Crystal; Symmetry; Case; Functional; Bulk modulus [GPa]; experiment
Ag2 Al1 Au1 Sc4; R-3m; lattice fixed to that of Sc4AuAg2In; PET-OMAD-S (machine-learned potential); 79; -
Cu1 Nb1; P4/mmm; -; MACE-MPA-0 (machine-learned potential); 157; -
N1 Sc1 Ti2; R-3m; -; PBEsol; 123; -
Cu1 Ta4; I4/m; -; r2SCAN; 193; -
Co2 Fe4 Mn1 Pd1; P4/mmm; -; MACE-MPA-0 (machine-learned potential); 166; -
I4 Na2 Pb1; Imma; -; PET-OMat-S (machine-learned potential); 15; -
Cu1 Ge1 Sr1; P63/mmc; -; r2SCAN; 59; -
NiAg6; I4/mmm; -; PBEsol; 129; -
F1 O4 Rb1 Se1; P-1; -; SevenNet-l3i5 (machine-learned potential); 10; -
Al1 Co4 Fe2 In1; P4/nmm; -; SevenNet-l3i5 (machine-learned potential); 199; -
Al3 Pt5; Cmmm; -; PBEsol; 226; -
Au1 Fe4 Ta1; F-43m; -; EAM (force field); 203; -
Br1 Cl1 O6 Tl2; R3m; -; MACE-MPA-0 (machine-learned potential); 18; -
Co4 Ni1 Rh3; Pmm2; -; SevenNet-0 (machine-learned potential); 202; -
WC-type tantalum monocarbide; P-6m2; -; MACE-MPA-0 (machine-learned potential); 301; TaC (rock salt, Fm-3m): bulk modulus = 283 GPa (single crystal, from measured single-crystal elastic constants)
Co3 Cr1 V4; P4/mmm; -; PET-OMat-S (machine-learned potential); 198; -